Crystal, Symmetry, Theory, Energy of formation [eV per atom]
Sr₂SnPbH₁₂, R3̄, r2SCAN-L, 0.03